{"compound": "amorphous SiO2 film surface with an areal OH density of 4.1/nm²", "system": "reaction Ru(acac)2(CO)2 → Ru(acac)2(CO)* + CO (Ru(acac)2(CO)2 = bis(acetylacetonato)dicarbonylruthenium) at a full inhibitor layer of (dimethylamino)trimethylsilane (bound by SiMe3(NMe2) + H* → SiC3H9* + C2H7N; 2.8 per nm²), 1.45 nm² cell, gas at 10 Pa", "method": "transition-state theory on ωB97M-V//r2SCAN+rVV10", "remark": "not checked against measurements; a higher saddle may lie on the way; from a constrained structure, not a true saddle; one patch of a glass that a learned potential made; the slab has a lower form; with estimated vibrations", "activation energy of the reaction from the adsorbed state, from the local Arrhenius slope at 250 °C [eV]": 2.58, "decadic logarithm of the rate coefficient in s⁻¹ for reaction out of the adsorbed state at 250 °C": -13.8, "log10(k_rev/s⁻¹) at 250 °C": 8.2, "log10 of the reaction probability per surface collision at 250 °C": -24.5}